Y5C3P [Cmcm, no. 63] | r²SCAN | V/N: 19.2 Å³/atom
In3AsS6 [R-3, no. 148] | r²SCAN+rVV10 | formation energy: -0.60 eV atom⁻¹
AlRhO3 [P63/mmc, no. 194] | r²SCAN | density ρ: 6.04 g/cm³ | atomisation energy per atom: 5.63 eV atom⁻¹
Y2Cu2O5 [Pna21, no. 33] | r²SCAN+U (remark: the magnetic order is undecided) | maximum magnetic moment on an individual atom: 0.67 μ_B | μ0M: 0.00 T | lowest energy among non-FM spin configurations, referenced to FM: 0.0 meV per magnetic atom
Bi2FePdO6 [Pc, no. 7] | r²SCAN+U+rVV10 | density ρ: 8.07 g/cm³
PtN2 [Pa-3], (100) surface | r²SCAN | E_surf: 2.39 J/m2
Cr4GaC2As [P63/mmc], (0001) surface | r²SCAN | electron work function: 5.40 eV
Ga5Ge2Bi [R-3m] | r²SCAN | formation energy: 0.04 eV atom⁻¹